LAK ΔSCF on r2SCAN geometries gives a W atom (bonded to 1 H at 1.85 Å, 2 O at 2.14 to 2.18 Å and 6 W at 2.70 to 3.29 Å; bonded to the added H; in the electrode's outer plane) at interstitial H (1.2 Å outside the electrode's outer plane) in a stack of amorphous HfO2 between W(110) electrodes with 6.2 more O per nm² (remark: atoms' shifts narrowly missed their lab check; one small model of the interface; the stack has a lower, rebuilt form) a W 4f7/2 BE (vs. EF, calibrated to one measured line) of 31.64 eV and a W 4f binding energy shift with respect to the average peak position within the electrode without the defect of 0.48 eV.
binary-encounter-Bethe (BEB) theory on G0W0 levels//ωB97X-D3(BJ) gives gaseous SiMe3(iPr) (name: isopropyltrimethylsilane) (remark: not checked against measurements) a Maxwell-averaged electron ionisation rate coefficient ⟨σv⟩ at Te = 2 eV of 4.3e-16 m³/s, a Maxwell-averaged electron ionisation rate coefficient ⟨σv⟩ at Te = 3 eV of 4e-15 m³/s, a Maxwell-averaged electron ionisation rate coefficient ⟨σv⟩ at Te = 5 eV of 2.8e-14 m³/s and a Maxwell-averaged electron ionisation rate coefficient ⟨σv⟩ at Te = 10 eV of 1.5e-13 m³/s.
HSE06 on r2SCAN+rVV10 geometries predicts that zinc-blende Al0.75Sc0.25N co-doped with 4.17% Si on the cation sublattice and 4.17% C on the anion sublattice (0 GPa, Al34Sc12Si2C2N46 quasirandom supercell, single configuration) (remark: not checked against measurements) has an energy difference from the wurtzite phase, E − E_wurtzite of 98.9 meV per formula unit.
r2SCAN on HSE06 geometries gives N on B's site in BN (F-43m) (charge +1, spin 1/2, about C3v symmetry, nucleus: B with 4 N at 1.51 to 1.57 Å, 1.51 Å from the atom with the most spin, mean of 3 alike) a spin-up minus spin-down electron count in the atom's Voronoi cell of -0.005 electrons.
r2SCAN+rVV10 gives the reaction GeH4(g) → GeH3* + H* (dissociative adsorption; GeH3 goes to the In atom and H to the As atom) at two bonded surface atoms (bare In and bare As) on clean InAs(110) (1.57 nm² cell) a new Ge-In bond length in the product of 2.61 Å and a new H-As bond length in the product of 1.53 Å.
rev-vdW-DF2 predicts that Al(CH3)2ClF adsorbed on the Al/Ru-terminated RuAl(110) surface (remark: an adsorbate has partly split) has a shortest adsorbate-to-substrate F–Al bond distance of 2.00 Å, a max. Al-C bond length (adsorbate) of 2.38 Å, a C–H bond length in the adsorbate of 1.19 Å, an Al–Cl bond length in the adsorbate of 2.83 Å and an Al–F bond length in the adsorbate of 1.81 Å.
r2SCAN ΔSCF on HSE06 geometries predicts that an In atom (bonded to 3 O at 2.11 to 2.25 Å and 1 Ga at 2.64 Å; 3.3 Å from the defect's centre; 6.2 Å into the amorphous InGaZnO4 from the other interface) at an O vacancy with added 2 H (charge +2; 5.1 Å into the amorphous InGaZnO4 from the interface) in a stack of amorphous HfO2/amorphous InGaZnO4 heterostructure (remark: atoms' shifts narrowly missed their lab check; one small model of the interface; includes a wider rearrangement of the stack; the passivant doesn't stay bonded at the defect) has an In 3d XPS peak shift toward higher binding energy from the average position inside the amorphous InGaZnO4 before the defect is introduced of 0.52 eV.
LAK on r2SCAN geometries predicts that a Zn atom (with a share of the trapped electrons; neighbours O at 1.94 and 1.98 Å; nearest metal Zn at 2.43 Å; 3.74 Å from the defect) at an O vacancy holding one H (charge -1; as H on metal; the missing O was bonded to 2 Ga and 2 Zn; nearest metals Ga at 1.8 Å, Zn at 2.2 Å, Ga at 2.4 Å, Zn at 3.3 Å and Ga at 3.6 Å) in amorphous In-Ga-Zn-O (In:Ga:Zn = 1:3:2) (remark: such values missed their lab check; a learned potential made the glass; metals trap two of the electrons, and in HSE06 such forms are almost never as stable as charge +1) has a ⁶⁷Zn quadrupole coupling constant (C_Q) of 44.6 MHz and an EFG asymmetry parameter η of 0.30.
r²SCAN gives K on Al's site in ScAl (Pm-3m) (rich limits set by the pure elements or spontaneous vacancies, ignoring other compounds) (remark: not checked against measurements) a heat of solution of bulk potassium at the Sc-rich limit of 3.51 eV and a heat of solution of bulk potassium at the Al-rich limit of 4.49 eV.
r2SCAN on r2SCAN+rVV10 geometries gives a surface Ge atom (bonded to H and 3 Ge; 0.4 Å below the adsorbate-free surface's top heavy atom) beside the adsorbed product of the step H2S → SH* + H* (H2S dissociates at a bond to H) on adsorbate-free Ge(100) with buckled Ge-Ge dimers in a p(2×2) arrangement (surface coverage 0.78 nm⁻²) (remark: the product may have lower forms) a Bader effective charge of germanium in the ground state of 0.32 e and an atoms-in-molecules (AIM) charge on Ge with the core vacancy present and its charge counted of 0.02 e.
r2SCAN-D4//ωB97X-D3(BJ) predicts that the protonolysis reaction GeHI3(g) + HI(g) → GeI4(g) + H2(g) has a molar reaction enthalpy ΔrH at T = 298 K of -64.8 kJ mol⁻¹.
r²SCAN gives the polar Pca2₁ phase of ZrO2 with 6.25 cat.% Y and 6.25 cat.% V (zero external stress, single Zr28Y2V2O64 SQS cell, lowest-lying free (unconstrained) switching path found, 32-f.u. cell) (remark: not checked against measurements; the path passes a structure below both polar states; its saddle is one of uniform reversal) an activation barrier for ferroelectric switching of 0.9 meV per formula unit.